Si(111), with one H on each top Si atom, then modified (added H: 1.7 per nm²), recoil ejection of H from the surface, kick along the outward normal to the H atom, which has 1 H-Si bond to the surface and is outermost, 1.15 nm² cell at 0 K
functional: r²SCAN
hydrogen–silicon bond length to the surface before the kick: 1.50 angstrom
net atomic charge from Bader analysis of the H atom about to be kicked: -0.61 e